Calculated properties

[r2SCAN] Hf-Ru-Zn compound Hf3Ru4Zn (space group R-3m, #166), +3% biaxial strain in the (0001) plane: average DOS within approximately ±0.2 eV of the Fermi level = 0.433 states/eV per atom, elastic strain energy = 29.56 meV per atom, half-trace of the in-plane stress tensor (compression negative) = 9.593 GPa
[r2SCAN+rVV10] ordered ScCu2Si0.5Ge0.5C (space group Amm2, #38): average DOS within approximately ±0.2 eV of the Fermi level = 0.399 states/eV per atom
[r2SCAN+SOC] titanium germanide Ti2Ge (space group I4/mcm, #140): average DOS within approximately ±0.2 eV of the Fermi level = 0.463 states/eV per atom
[vdW-DF-cx] Al2Ti5C3 MAX phase, -1% uniaxial strain along [11-20]: average DOS within approximately ±0.2 eV of the Fermi level = 0.339 states/eV per atom
[LDA] tungsten molybdenum chromium carbide W2Mo2CrC5 (space group Amm2, #38), -3% biaxial strain in the (001) plane: average DOS within approximately ±0.2 eV of the Fermi level = 0.207 states/eV per atom
[rSCAN] Ta-W-Mo compound TaW5Mo4 (space group P4/mmm, #123), -1.5% biaxial strain in the (001) plane (remark: doubtful): average DOS within approximately ±0.2 eV of the Fermi level = 0.508 states/eV per atom
[r2SCAN] tantalum molybdenum nitride TaMoN2 (space group Pmma, #51): average DOS within approximately ±0.2 eV of the Fermi level = 0.444 states/eV per atom
[SCAN] Pt-Mg compound Pt3Mg (space group I4/mmm, #139): average DOS within approximately ±0.2 eV of the Fermi level = 1.130 states/eV per atom, mean carrier speed at the Fermi energy = 2.591 10⁵ m/s
[PBEsol] LiRuO3 (space group R-3m): average DOS within approximately ±0.2 eV of the Fermi level = 0.504 states/eV per atom
[rMS-RPBEl] Sr3PtAl2InPb2 (space group Amm2): average DOS within approximately ±0.2 eV of the Fermi level = 0.389 states/eV per atom
[r2SCAN] Sc4GaC2Bi (space group P-6m2, #187): average DOS within approximately ±0.2 eV of the Fermi level = 0.276 states/eV per atom, Hill-averaged shear modulus G_H = 60.85 GPa, Hill-averaged Young's modulus = 150.6 GPa, second-order elastic constant C11 = 197.8 GPa, second-order elastic constant C12 = 65.90 GPa, second-order elastic constant C13 = 39.83 GPa
[TASK] barium ruthenium iron oxide Ba2RuFeO6 (space group Fm-3m, #225): average DOS within approximately ±0.2 eV of the Fermi level = 0.856 states/eV per atom, DOS spin polarization near E_F = 23.33 %, largest on-site spin moment = 4.110 Bohr magnetons
[LDA] 3R-NbS2, +1% uniaxial strain along [11-20] (remark: doubtful: the average over energy may be far from the value at the Fermi level itself, and can even change the other way): average DOS within approximately ±0.2 eV of the Fermi level = 0.894 states/eV per atom
[r2SCAN] indium sulfide In3S (space group Imm2, #44): average DOS within approximately ±0.2 eV of the Fermi level = 0.229 states/eV per atom, mean carrier speed at the Fermi energy = 8.654 10⁵ m/s
[LDA] yttrium iron carbide Y2FeC (space group Immm, #71): average DOS within approximately ±0.2 eV of the Fermi level = 0.875 states/eV per atom, mean carrier speed at the Fermi energy = 2.850 10⁵ m/s, DOS spin polarization near E_F = 8.01 %, largest on-site spin moment = 0.570 Bohr magnetons
[LDA] Ni-Cd compound Ni3Cd (space group I4/mmm, #139): average DOS within approximately ±0.2 eV of the Fermi level = 1.228 states/eV per atom, DOS spin polarization near E_F = -47.10 %, largest on-site spin moment = 0.323 Bohr magnetons
[TM] AlGa2N2As (space group P3m1, #156) (remark: doubtful: the cell isn't fully relaxed): average DOS within approximately ±0.2 eV of the Fermi level = 0.155 states/eV per atom
[MS-B86bl] tungsten aluminum germanide WAlGe (space group I4mm, #107): average DOS within approximately ±0.2 eV of the Fermi level = 0.467 states/eV per atom, mean carrier speed at the Fermi energy = 3.768 10⁵ m/s
[r2SCAN+SOC] Au-Zn compound Au5Zn3 (space group P4/mmm, #123): average DOS within approximately ±0.2 eV of the Fermi level = 0.230 states/eV per atom
[r2SCAN+SOC] Cr2Zr3C2N3 (space group I4mm, #107): average DOS within approximately ±0.2 eV of the Fermi level = 0.253 states/eV per atom, largest on-site spin moment = 3.075 Bohr magnetons, largest single-atom μ_orb (magnitude) = 0.027 Bohr magnetons
[WC] lanthanum zirconium nitride LaZrN2 (space group R-3m, #166), +2.25% biaxial strain in the (0001) plane, other dimensions held: average DOS within approximately ±0.2 eV of the Fermi level = 0.282 states/eV per atom, mean carrier speed at the Fermi energy = 7.121 10⁵ m/s
[OFR2] Ba-Hg-Zn compound BaHgZn2 (space group R3m, #160): average DOS within approximately ±0.2 eV of the Fermi level = 0.744 states/eV per atom, mean carrier speed at the Fermi energy = 4.331 10⁵ m/s
[WC] TaRu (space group P4/mmm), at 4 GPa: average DOS within approximately ±0.2 eV of the Fermi level = 0.995 states/eV per atom, mean carrier speed at the Fermi energy = 4.951 10⁵ m/s
[LDA] cobalt hafnium silicide Co2HfSi2 (space group I4/mmm, #139): average DOS within approximately ±0.2 eV of the Fermi level = 0.526 states/eV per atom